First-principles data

Q: What does r2SCAN give for trigonal Ag6AlF8 in P-3m1?
A: The visible transmittance T_vis at a film thickness of 10 nm is 94 %, the hyperbolic bandwidth is 0.34 eV and the interband ε2 averaged over 800–2500 nm is 1.3.

Task: estimate the r2SCAN result for rhombohedral SrCu2Al in R3m.
Answer: visible transmittance T_vis at a film thickness of 10 nm 50 %, hyperbolic bandwidth 0.00 eV and interband ε2 averaged over 800–2500 nm 27

Task: estimate the r2SCAN result for NiCu2Al6 in Immm.
Answer: visible transmittance T_vis at a film thickness of 10 nm 59 %, hyperbolic bandwidth 0.00 eV and interband ε2 averaged over 800–2500 nm 12

Task: estimate the r2SCAN result for trigonal ordered Sr0.5Ca0.5CuGa in P-3m1.
Answer: visible transmittance T_vis at a film thickness of 10 nm 50 %, hyperbolic bandwidth 0.00 eV and interband ε2 averaged over 800–2500 nm 27

Q: What does r2SCAN+rVV10 give for Ba2SrYSe4 in P2/m?
A: The visible transmittance T_vis at a film thickness of 10 nm is 95 %, the hyperbolic bandwidth is 0.00 eV and the interband ε2 averaged over 800–2500 nm is 0.65.

Task: estimate the r2SCAN result for Ca2BiO4 in Pbam.
Answer: visible transmittance T_vis at a film thickness of 10 nm 91 %, hyperbolic bandwidth 0.38 eV and interband ε2 averaged over 800–2500 nm 0.00

Q: What does r2SCAN+U+rVV10 give for Tl2MnBr4Cl in P4/mmm?
A: The visible transmittance T_vis at a film thickness of 10 nm is 92 %, the hyperbolic bandwidth is 0.14 eV and the interband ε2 averaged over 800–2500 nm is 2.2.

Q: What does r2SCAN give for Rb in Im-3m?
A: The visible transmittance T_vis at a film thickness of 10 nm is 94 % and the interband ε2 averaged over 800–2500 nm is 0.15.